DFT results

Within HSE06, the O-Ge pair (O_C–Ge_Si) in 4H-SiC (4H polytype, charge +1, spin 1/2, on the hexagonal site of C and the quasi-cubic site of Si, about Cs symmetry, nucleus: Si with 4 C at 1.87 to 1.89 Å, 3.09 Å from the atom with the most spin, mean of 2 alike) is found to have a N↑ − N↓ in the atom's Voronoi cell of 0.008 electrons, a s-orbital spin population in the atom's PAW sphere of 0.002 electrons and a spin-up minus spin-down p occupation in the atom's PAW sphere of 0.002 electrons. Within PBE0-D3(BJ) on r2SCAN+rVV10 geometries, the reaction Y-O + HCl → Y-Cl + H-O of one molecule with one Y-O bond in vitreous Y₂O₃ (for a single typical 2.23 Å bond, target Y 6-fold coordinated by O, leaving O 4-fold by Y at 104°, 110° and 115° to the bond) (remark: a learned potential made the glass; the molecule falls apart with no barrier; the attacked bond doesn't fully break) is found to have a theoretical supercell band gap at Γ in the product state of 6.20 eV. Within r2SCAN on HSE06 geometries, the O-S pair (Oᵢ–S_Ge) in alpha-Ge (at the measured lattice, charge +1, spin 1/2, about C1 symmetry, nucleus: Ge with 4 Ge at 2.44 to 2.45 Å, 3.94 Å from the atom with the most spin) is found to have a N↑ − N↓ in the atom's Voronoi cell of 0.029 electrons. Tc on In's site in bixbyite In2O3 (Ia-3) (on the In site with 6 O neighbours at a mean 2.18 Å, net spin 2 μB at charge +2 and 3 μB at charge +1, in a metastable form at charge +2) was studied in DD-r2SCAN, where its (+2/+1) charge transition level above the VBM equals 1.11 eV and its (+2/+1) charge transition level below the CBM equals 2.41 eV.